Calculated properties

Task: estimate the RPBE at r2SCAN's lattice result for the (C(O)–Si(Hf)) defect complex in monoclinic HfO₂ in P2₁/c, #14 (C1-symmetric defect at the 3-fold O site, q = +3).
Answer: smallest bond length r(C–O) at the defect centre 1.336 angstrom and average distance between the defect Si atom and 2 neighboring O atoms 1.751 angstrom

Task: estimate the RPBE at r2SCAN's lattice result for the point defect Cᵢ in alpha-quartz SiO₂ (charge state 0, C1 symmetry).
Answer: carbon–oxygen bond distance in the defect center 1.238 angstrom